{"compound": "Y4Pd12Zn", "space_group": "Im-3m", "method": "r2SCAN", "mean Bader basin volume V_Bader of Y [Å^3]": 14.0, "mean Bader basin volume V_Bader of Pd [Å^3]": 19.0, "mean Bader basin volume V_Bader of Zn [Å^3]": 11.3}
{"compound": "Cs3W2OCl10", "space_group": "I4/mmm", "method": "r2SCAN+U+rVV10", "mean Bader basin volume V_Bader of Cs [Å^3]": 36.0, "mean Bader basin volume V_Bader of W [Å^3]": 12.0, "mean Bader basin volume V_Bader of O [Å^3]": 13.9, "mean Bader basin volume V_Bader of Cl [Å^3]": 31.3}